{"formula": "moganite-type aluminum phosphate", "sg": "P2/c, monoclinic", "case": "at 600 K", "xc": "DFT (r2SCAN)", "lattice thermal conductivity within one 100 nm grain (a) [W/(m K)]": 3.2, "lattice thermal conductivity within one 100 nm grain (b) [W/(m K)]": 1.5, "lattice thermal conductivity within one 100 nm grain (c) [W/(m K)]": 2.8}
{"formula": "manganese(III) sulfate (Mn2(SO4)3)", "sg": "R-3, rhombohedral", "case": "at 300 K", "xc": "r²SCAN+U", "lattice thermal conductivity within one 100 nm grain (a) [W/(m K)]": 1.8, "lattice thermal conductivity within one 100 nm grain (b) [W/(m K)]": 1.8, "lattice thermal conductivity within one 100 nm grain (c) [W/(m K)]": 1.6}
{"formula": "manganese(II) metaphosphate (MnP2O6)", "sg": "C2/c, monoclinic", "case": "at 300 K", "xc": "r²SCAN+U", "lattice thermal conductivity within one 100 nm grain (a) [W/(m K)]": 0.98, "lattice thermal conductivity within one 100 nm grain (c) [W/(m K)]": 1.1}
{"formula": "LiOH·H2O", "sg": "C2/m", "case": "at 300 K", "xc": "r²SCAN+rVV10", "lattice thermal conductivity within one 100 nm grain (a) [W/(m K)]": 5.2, "lattice thermal conductivity within one 100 nm grain (b) [W/(m K)]": 5.8, "lattice thermal conductivity within one 100 nm grain (c) [W/(m K)]": 5.5}
{"formula": "KAlP4O12", "sg": "C2/m, monoclinic", "case": "at 600 K", "xc": "DFT (r2SCAN)", "lattice thermal conductivity within one 100 nm grain (a) [W/(m K)]": 1.7, "lattice thermal conductivity within one 100 nm grain (c) [W/(m K)]": 1.6}
{"formula": "NaFe(SO4)2", "sg": "C2/m", "case": "at 300 K", "xc": "r²SCAN+U", "lattice thermal conductivity within one 100 nm grain (a) [W/(m K)]": 1.6, "lattice thermal conductivity within one 100 nm grain (b) [W/(m K)]": 3.0, "lattice thermal conductivity within one 100 nm grain (c) [W/(m K)]": 1.1}
{"formula": "strontium monofluorophosphate (SrPO3F)", "sg": "P21/c, monoclinic", "case": "at 600 K", "xc": "DFT (r2SCAN)", "lattice thermal conductivity within one 100 nm grain (a) [W/(m K)]": 1.3, "lattice thermal conductivity within one 100 nm grain (b) [W/(m K)]": 1.4, "lattice thermal conductivity within one 100 nm grain (c) [W/(m K)]": 1.3}
{"formula": "GeSi2O6", "sg": "C2/c, monoclinic", "case": "at 600 K", "xc": "DFT (r2SCAN)", "lattice thermal conductivity within one 100 nm grain (a) [W/(m K)]": 3.5, "lattice thermal conductivity within one 100 nm grain (b) [W/(m K)]": 2.1, "lattice thermal conductivity within one 100 nm grain (c) [W/(m K)]": 3.5}
{"formula": "α-strontium cyanamide", "sg": "Pnma, orthorhombic", "case": "at 300 K", "xc": "DFT (r2SCAN)", "lattice thermal conductivity within one 100 nm grain (a) [W/(m K)]": 3.9, "lattice thermal conductivity within one 100 nm grain (b) [W/(m K)]": 7.1, "lattice thermal conductivity within one 100 nm grain (c) [W/(m K)]": 3.1}
{"formula": "Ti2O(PO4)2", "sg": "P-1, triclinic", "case": "at 300 K", "xc": "DFT (r2SCAN)", "lattice thermal conductivity within one 100 nm grain (a) [W/(m K)]": 3.0, "lattice thermal conductivity within one 100 nm grain (b) [W/(m K)]": 2.3, "lattice thermal conductivity within one 100 nm grain (c) [W/(m K)]": 3.0}
{"formula": "magnesium dimolybdate (MgMo2O7)", "sg": "P21/c, monoclinic", "case": "at 300 K", "xc": "DFT (r2SCAN)", "lattice thermal conductivity within one 100 nm grain (a) [W/(m K)]": 1.7, "lattice thermal conductivity within one 100 nm grain (b) [W/(m K)]": 1.6, "lattice thermal conductivity within one 100 nm grain (c) [W/(m K)]": 0.94}